DFT results

crystal, symmetry, system, method, remark, result
Ag2AlBSe4, I-4, "Se vacancy, in the growth that favours it most", r2SCAN with HSE06 band edges, -, formation energy with Fermi level at valence band top (charge -4) 12.03 eV
α-quartz SiO2, P3221, Mg on Si's site next to interstitial F, PBE0, Mg_Si–F_i(-1) can rearrange into a lower defect; Mg_Si–F_i can rearrange into a lower defect, transition level above valence band (-1/-2) 3.74 eV